First-principles data

[HSE06 ΔSCF on r2SCAN+rVV10 geometries] bare AlN(101̄0) surface, Si atom (bonded to 3 H and N) of intact adsorbed SiH3(NiPr2), adsorbate coverage of 1.08 per nm² (remark: not checked against measurements; at best metastable, as a reacted form is lower): Si 2p3/2 core-electron binding energy shift (ΔCEBE) relative to Si attached to 3 H and N in an isolated SiH₃(NiPr₂) molecule = 0.52 eV
[r2SCAN ΔSCF on r2SCAN+rVV10 geometries] hydroxylated monoclinic (1̄11) HfO₂ with surface densities of 2.3 × 10¹⁴ cm⁻² terminal OH, 2.3 × 10¹⁴ cm⁻² bridging OH and 2.3 × 10¹⁴ cm⁻² H₂O, Si atom (in Cl4Si2; bonded to Cl and Si, and to 2 O of the surface) of reacted Si2Cl6 (split into Cl4Si2 (on O) and 2 × Cl (on Hf)), adsorbate coverage of 0.76 per nm² (remark: not checked against measurements; other products may be lower): BE(Si 2p3/2) − BE(Si 2p3/2, Si bonded to 3 Cl and Si in Si₂Cl₆ gas) = -2.00 eV, Si 2p3/2 BE shift due to initial-state effects (ref. Si bound to 3 Cl and Si in Si₂Cl₆ vapour) = -0.96 eV, final-state contribution to the Si 2p3/2 core-level shift relative to Si bonded to 3 Cl and Si in gas-phase Si₂Cl₆ = -1.04 eV